compound & space group & case & functional & remark & average Fermi velocity [×10⁵ m/s] \\
\hline
hexagonal Na2CdSn & P63/mmc, #194 & r²SCAN geometry & r2SCAN + spin-orbit coupling & its Fermi surface is small, so slight doping could change this greatly & 4.21 \\
ScGe2 & Cmcm & r2SCAN structure, axes c < a < b & LAK & - & 8.38 \\